{"formula": "Fm-3m Co(110) on a Cmcm CaAg(001) substrate", "xc": "r²SCAN+rVV10", "work of interfacial separation [J/m^2]": 2.36, "shortest interatomic distance across the interface [Å]": 2.54, "contact potential across the interface [eV]": 1.48}
{"formula": "Pa-3 PdAs2(111) on a R-3 Zn2SiO4(21-31) substrate", "xc": "r²SCAN+rVV10", "remark": "this method failed a lab check: work of separation", "work of interfacial separation [J/m^2]": 1.10}
{"formula": "TiB(210) with a NiAl(110) overlayer", "xc": "r²SCAN+rVV10", "work of separation (WoS) [J/m^2]": 3.96, "work of adhesion (capped at twice the metal surface energy) [J/m^2]": 3.96, "equilibrium contact angle [°]": 11, "film–substrate separation [Å]": 1.61}
{"formula": "I4/m Zr5Te4(110) on a P63/mmc Ti2AlC(0001) substrate", "xc": "r²SCAN+rVV10", "work of interfacial separation [J/m^2]": 2.36, "shortest interatomic distance across the interface [Å]": 2.75, "contact potential across the interface [eV]": -1.18}
{"formula": "Hf-ended SrHfO3(010) with a Ba(110) overlayer", "xc": "r²SCAN+rVV10", "remark": "this method failed a lab check: a work of adhesion's change between two substrates", "work of separation (WoS) [J/m^2]": 1.54, "work of adhesion (capped at twice the metal surface energy) [J/m^2]": 0.80, "equilibrium contact angle [°]": 0}
{"formula": "I4/mmm Pa(110) on a Pm-3m Fe4N(111) substrate", "xc": "r²SCAN+rVV10", "work of interfacial separation [J/m^2]": 4.12, "shortest interatomic distance across the interface [Å]": 2.34, "contact potential across the interface [eV]": -1.89}
{"formula": "P213 CoSi(100) on F-43m GaAs(110)", "xc": "r²SCAN+rVV10", "remark": "this method failed a lab check: work of separation", "work of interfacial separation [J/m^2]": 1.43}
{"formula": "Fd-3m YRh2(100) on an I4/mmm K2MgH4(001) substrate", "xc": "r²SCAN+rVV10", "remark": "this method failed a lab check: work of separation", "work of interfacial separation [J/m^2]": 0.94}
{"formula": "CaO(001) with a Cu(111) overlayer", "xc": "r²SCAN+rVV10", "remark": "this method failed a lab check: a work of adhesion's change between two substrates", "work of separation (WoS) [J/m^2]": 0.85, "work of adhesion (capped at twice the metal surface energy) [J/m^2]": 0.85, "equilibrium contact angle [°]": 123}
{"formula": "tungsten carbide-structured TaN(10−10) with a Na(110) overlayer", "xc": "r²SCAN+rVV10", "work of separation (WoS) [J/m^2]": 1.34, "work of adhesion (capped at twice the metal surface energy) [J/m^2]": 0.53, "equilibrium contact angle [°]": 0, "film–substrate separation [Å]": 2.26}
{"formula": "P4/nmm TmOI(001) on C2/m Ga2O3(100)", "xc": "r²SCAN+rVV10", "work of interfacial separation [J/m^2]": 0.28, "shortest interatomic distance across the interface [Å]": 3.43, "interface dipole Δ [eV]": -0.15}
{"formula": "Pt(111) on SnO(001) (litharge structure)", "xc": "r²SCAN+rVV10", "remark": "this method failed its lab check", "work of separation (WoS) [J/m^2]": 2.33, "work of adhesion (capped at twice the metal surface energy) [J/m^2]": 2.33, "equilibrium contact angle [°]": 84}
{"formula": "Pnnm CrB4(101) on Fm-3m BaSe(100)", "xc": "r²SCAN+rVV10", "remark": "this method failed a lab check: work of separation", "work of interfacial separation [J/m^2]": 0.76}
{"formula": "R-3m RbTbS2(0001) on a P63/mmc MoS2(0001) substrate", "xc": "r²SCAN+rVV10", "work of interfacial separation [J/m^2]": 0.26, "shortest interatomic distance across the interface [Å]": 3.46, "interface dipole Δ [eV]": -2.38}
{"formula": "Li2O(111) with a Pd(111) overlayer", "xc": "r²SCAN+rVV10", "remark": "this method failed a lab check: a work of adhesion's change between two substrates", "work of separation (WoS) [J/m^2]": 0.83, "work of adhesion (capped at twice the metal surface energy) [J/m^2]": 0.83, "equilibrium contact angle [°]": 124}
{"formula": "Cmc21 HfGeTe4(010) on a Pnma Sb2Se3(100) substrate", "xc": "r²SCAN+rVV10", "work of interfacial separation [J/m^2]": 0.17, "shortest interatomic distance across the interface [Å]": 3.19, "interface dipole Δ [eV]": 0.03}